First-principles data

Compound  Symmetry  Functional  Hole conductivity effective mass (directional harmonic mean) [mₑ]
BiSbS3  Cc  PBE+D4  0.657